Calculated properties

crystal & symmetry & case & theory & computed bandgap [eV] \\
\hline
K5RbBr6 & Cm & - & evGW@r²SCAN & 7.51 \\
YHBrI & P6$_{3}$mc & two-dimensional crystal, number of layers: 1 & HSE06+D3 & 4.42 \\
(11$\bar{2}$0) PbLiRbCl$_{6}$ surface & P312 & film thickness 6.6 Å & HSE06 & 3.12 \\
(001) ZnBaCl$_{4}$ surface & Pbcn & film thickness 10.2 Å & HSE06 & 6.20 \\